Calculated properties

an extra F atom in amorphous Ti35Si22N43, in one cell, at the highest saddle of the easiest endless path, with nearby atoms Ti 1.99, Ti 2.00, Si 2.40 Å away, without zero-point energy by r2SCAN meta-GGA (remark: not checked against measurements; a site's energy may be too low, if the glass itself settled; a most stable site has a host atom moved to another place, and a lower one may have been missed; for H in metallic glasses such barriers are mostly above the measured ones; a learned potential made the glass) => diffusion barrier 2.67 eV